Simulation summary

AsRuO<sub>3</sub> (R3m, no. 160), under biaxial strain of -0.8% in the (0001) plane by GGA-PBEsol => density of states within about 0.2 eV of the Fermi energy 0.616 states/eV per atom, E<sub>strained</sub> − E<sub>unstrained</sub> 1.039 meV/atom, mean in-plane stress (negative in compression) -1.601 GPa